Computed values

formula & space group & theory & E_form [eV atom⁻¹] \\
\hline
Ga1 H6 Na3 & Fm-3m & HSE06 hybrid DFT & -0.04 \\